1. CaAg2TeSe4 (Imma), neutral Ag vacancy (site 2 of 2), 32-atom cell, from the pure elements: BEEF-vdW (remark: doubtful: it includes the strain energy of another functional's geometry) formation enthalpy 0.27 eV
2. Mg3Cd3Zn2S8 (No. 81), neutral Vac_Zn (site 1 of 2), 32-atom host supercell, chemical potentials taken from the elemental phases: GGA-PBEsol (remark: doubtful) formation enthalpy 4.56 eV
3. CaLa5S8 (No. 82), neutral S_i, 28-atom host supercell, chemical potentials taken from the elemental phases: PET-OMat-S (machine-learned potential) formation enthalpy 0.82 eV
4. Hg2Zn3Se4Te (R3m), neutral Zn-on-Te antisite, 40-atom cell, from the pure elements: HSE (remark: doubtful: it includes the strain energy of another functional's geometry) formation enthalpy 3.77 eV
5. ordered Sn0.25Si0.25Ge0.5 (No. 25), neutral Sn_Si (site 3 of 3), 32-atom host supercell, chemical potentials taken from the elemental phases: HSE (remark: doubtful: it includes the strain energy of another functional's geometry) formation enthalpy -0.10 eV
6. Nb6FeAs2 (No. 157), neutral Vac_Nb (12-fold site), 27-atom host supercell, chemical potentials taken from the elemental phases: HSE (remark: doubtful: it includes the strain energy of another functional's geometry) formation enthalpy 2.49 eV
7. Cu5Ge (No. 12), neutral Ge_Cu (site 2 of 3), 36-atom supercell, Cu-rich conditions: HSE (remark: doubtful: it includes the strain energy of another functional's geometry) formation enthalpy 0.90 eV
8. La2Ir3CuAl4 (C222), neutral Cu-on-Al antisite (site 1 of 3), 30-atom cell, from the pure elements: HSE (remark: doubtful: it includes the strain energy of another functional's geometry) formation enthalpy 1.49 eV